crystal  space group  functional  mean bond length at the Ge site for 6-fold coordination [Å]
ordered Sn0.25Ge0.75O2  Immm  DFT-PBEsol  1.918